Task: estimate the PET-OMat-S+D3(BJ) (machine-learned potential) result for a Cd-on-Y substitution (Cd_{Y}) (6-fold site) in hexagonal As2S3Y4 (space group P-6m2, hexagonal) (1 in 12).
Answer: substitution energy 4.05 eV

Q: What does DFT (LDA) give for tetragonal BrCl5Cs2Sn (space group I4mm, tetragonal)?
A: The volume is 28.8 Å³/atom.

Task: estimate the DFT-PBE result for a neutral Fe antisite on the Pt site (Fe_{Pt}) in cubic Fe6NiPt (space group Fm-3m, cubic) (32-atom cell).
Answer: mean outward shift of the defect site's first shell of neighbours -0.037 Å and largest shift of a host atom 0.037 Å

Q: What does HSE06@PBE give for the (11-20) surface of anti-CdCl2-type Cs2O (space group R-3m) (18.6 Å film)?
A: The computed band gap is 2.09 eV.
Experimentally, bulk Cs2O (R-3m) has a band gap of 2.0 eV.